First-principles data

The (213) face of Pd₃Cu [I4/mmm, no. 139] was studied in r2SCAN, where its surface energy equals 1.73 J m⁻².
K₂GeAs₂ [Ibam, no. 72] was studied in HSE06+D3, where its formation energy equals -0.47 eV/atom.
Within r2SCAN+rVV10, averaged at 300 K, SrZnO2 [Pnma] is found to have a mean hole effective mass mh* of 2.17 mₑ.
Ag₈Cu₈Zn₇HfSn₈Se₃₂ [P1, no. 1] was studied in r2SCAN+rVV10, where its net magnetic moment μ equals 0.00 μB/atom.
Within r2SCAN, HeHf₁₆ [P3m1, no. 156] (nonmagnetic calculation) is found to have a formation energy of 0.19 eV/atom.
strontium (Sr) [Fm3̄m, no. 225] (nonmagnetic calculation) was studied in r2SCAN+rVV10, where its formation energy equals 0.01 eV/atom.
CaPd₂P₂ [I4/mmm, no. 139] was studied in r2SCAN, where its volumetric mass density equals 6.27 g/cm^3, its signed distance to the hull of all other phases (positive above) equals -2 meV per atom, its cohesive energy equals 4.34 eV/atom and its electronic density of states at the Fermi level N(EF) equals 0.35 per eV per atom.
Within r2SCAN+rVV10, a neutral vacant Se site (VSe) in CuZn₂InSe₄ [I4̄2m, no. 121] (selenium-rich environment) is found to have a defect formation enthalpy ΔHf of 2.98 eV.
Within HSE06+D3, kesterite Ag₂ZnSiSe₄ is found to have a theoretical VBM–CBM gap of 2.11 eV.
Within r2SCAN, Mo₄N₃ [C2/m, no. 12] is found to have a volumetric mass density of 9.31 g/cm^3, a signed distance to the hull of all other phases (positive above) of 65 meV per atom, a cohesive energy of 5.67 eV/atom and an electronic density of states at the Fermi level N(EF) of 0.34 per eV per atom.
Within a search for surface states (r2SCAN), BeGeN₂ [Pmc2₁, no. 26] is found to have a theoretical portion of the bandgap spanned by surface states of 0.05 eV, a theoretical energy by which filled surface states extend into the bandgap of 0.00 eV and a theoretical in-gap extent of unoccupied surface states below the bulk CBM of 0.05 eV.
tetragonal bismuth oxychloride (ion: Cl, by: vacancy, directions: 1) was studied in a search for hops corrected in HSE06 (with a learned potential, which alone relaxed some or all structures), where its Em(V_Cl) along the lowest-barrier path (HSE06) equals 0.614 eV.
TlGe3SbTe5 [Cm] was studied in the study of doping limits (r2SCAN+rVV10, against HSE06's band edges), where its n-type doping limit (E_CBM − EF) equals 0.61 eV.
Within derived from a search for surface states (r2SCAN+rVV10), AgCu₃Al₄Se₈ [P1, no. 1] (remark: may differ on a face or cut of like energy) is found to have a surface-to-bulk band gap ratio (semilocal DFT) of 100 %.
Within HSE06, BeSiAsP [Cc, no. 9] is found to have a net magnetic moment μ of 0.00 μB/atom.
niobium trisulfide-I was studied in r2SCAN, where its shear modulus equals 21 GPa and its tensile modulus equals 51 GPa.